{"formula": "diamond cubic Si", "sg": "Fd-3m", "case": "C on Si's site next to interstitial Cr, charge 0, spin 2, about Cs symmetry, nucleus: C with 3 Si at 1.91 to 1.94 Å and 1 Cr at 2.08 Å, part of the defect, 2.08 Å from the atom with the most spin", "xc": "DD-PBE0 on HSE06 geometries", "Voronoi spin population of the atom [electrons]": -0.025}